one-shot HSE06 on r2SCAN+rVV10 orbitals and geometries predicts that an unsupported 6-cation-layer HfO2 (110) slab cleaved from the tetragonal P42/nmc phase (indexed with a = 3.6 Å, b = 3.6 Å, c = 5.2 Å, 1 × (O → 2 Cl) per 26 Å² surface cell on each side) (remark: not checked against measurements) has an energy of the uncleaved crystal above the bulk monoclinic phase (space group P21/c) of 155.5 meV per cation. HSE06 on r2SCAN+rVV10 geometries gives a free-standing (100) film of 8 cation layers cut from tetragonal (P42/nmc) Hf0.5Zr0.5O2 (indexed on a 3.6 × 3.6 × 5.2 Å cell, Hf and Zr in alternate planes, in-plane lattice relaxed, with areas as cut, bare) (remark: not checked against measurements) an energy of the uncleaved crystal above the bulk monoclinic phase (space group P21/c) of 124.3 meV per cation. PBEsol on r2SCAN+rVV10 geometries gives an unsupported 8-cation-layer ZrO2 (112) slab cleaved from the tetragonal P42/nmc phase (orientation given for a 3.6 × 3.6 × 5.2 Å bulk cell, each surface carrying 1 adsorbed HF per 37 Å²) (remark: not checked against measurements) an energy of the uncleaved crystal above the bulk monoclinic phase (space group P21/c) of 78.7 meV per cation.